Calculated properties

| formula | theory | result |
|---|---|---|
| dissociation of adsorbed cyclo[C(C(CH2)2)CH(O)CHC(CH)CHCH] into cyclo[C(C(CH2)2)CH(O)CHC(C)CHCH]* and H* on Ru(0001) | rev-vdW-DF2 | C-H distance in the transition state (breaking bond) 1.60 Å; magnitude of the transition state's imaginary frequency (rigid slab) 817 cm-1; net Bader charge on the adsorbate in the transition state -1.46 e; zero-point correction to the forward barrier -0.12 eV |
| CCHCHC(O)CHC* + O* -> CCHC(O)CHCC* + OH* on Mo (110) | rev-vdW-DF2 | C-H distance in the transition state (breaking bond) 1.61 Å; H-O distance in the transition state (forming bond) 1.19 Å; magnitude of the transition state's imaginary frequency (rigid slab) 1411 cm-1; net Bader charge on the adsorbate in the transition state -3.53 e; zero-point correction to the forward barrier -0.16 eV |
| dissociation of adsorbed cyclo[C(CH2CH3)CH2CH2CH2CH2] into cyclo[C(CH2CH3)CH2CH2CH2CH]* and H* on Rh(111) | rev-vdW-DF2 | C-H distance in the transition state (breaking bond) 1.18 Å; magnitude of the transition state's imaginary frequency (rigid slab) 100 cm-1; net Bader charge on the adsorbate in the transition state 0.05 e; zero-point correction to the forward barrier -0.04 eV |
| CH2CF2* dissociation to CHCF2* + H* at the (111) surface of iridium | rev-vdW-DF2 | C-H distance in the transition state (breaking bond) 1.47 Å; magnitude of the transition state's imaginary frequency (rigid slab) 700 cm-1; net Bader charge on the adsorbate in the transition state -0.34 e; zero-point correction to the forward barrier -0.14 eV |
| dissociation of adsorbed cyclo[C(CH2CH3)CH2CH2CH2CH] into cyclo[C(CH2CH3)CH2CH2CHCH]* and H* on Ni(111) | rev-vdW-DF2 | C-H distance in the transition state (breaking bond) 1.48 Å; magnitude of the transition state's imaginary frequency (rigid slab) 867 cm-1; net Bader charge on the adsorbate in the transition state -0.25 e; zero-point correction to the forward barrier -0.13 eV |